First-principles data

According to GGA-PBEsol, PtCo4Ni3 (Pmm2) (-2% biaxial strain in the (010) plane) has a density of states within about 0.2 eV of the Fermi level of 1.065 states/eV per atom, a spin polarisation near the Fermi level of -67.40 %, a largest spin moment on one atom of 1.764 μB, an energy relative to the unstrained cell of 9.290 meV/atom and a mean in-plane stress, positive in tension of -7.237 GPa.
According to PBEsol+SOC, CuNi5 (P-6m2, No. 187) has a density of states within about 0.2 eV of the Fermi level of 1.703 states/eV per atom, a largest spin moment on one atom of 0.634 μB and a largest orbital moment on one atom, in size of 0.049 μB.
At the LAK level, RuCo4Al5 (Cmmm) shows a density of states within about 0.2 eV of the Fermi level of 0.199 states/eV per atom.
According to r²SCAN, Zn4Ag4Cu (I4/mmm, No. 139) has a density of states within about 0.2 eV of the Fermi level of 0.253 states/eV per atom.
At the SG4 level, A15 Mo3Al (Pm-3n) (-2% uniaxial strain along [111]) shows a density of states within about 0.2 eV of the Fermi level of 0.432 states/eV per atom, an energy relative to the unstrained cell of 5.794 meV/atom and a uniaxial stress, positive in tension of -6.023 GPa.
At the LDA level, Al4Co5 (I4/mmm, No. 139) ((001) biaxial strain, ε∥ = -4.5%, ε⊥ = 0) shows a density of states within about 0.2 eV of the Fermi level of 1.134 states/eV per atom, a spin polarisation near the Fermi level of -13.86 % and a largest spin moment on one atom of 0.147 μB.
At the WC level, ZnP2 (R3m) (+1% biaxial strain in the (11-20) plane) shows a density of states within about 0.2 eV of the Fermi level of 0.327 states/eV per atom and a mean Fermi velocity of 9.408 10⁵ m/s.
According to GGA-PBEsol, Os3Ge (Pm-3m) has a density of states within about 0.2 eV of the Fermi level of 1.656 states/eV per atom, a mean Fermi velocity of 2.952 10⁵ m/s, a spin polarisation near the Fermi level of 1.21 % and a largest spin moment on one atom of 0.193 μB.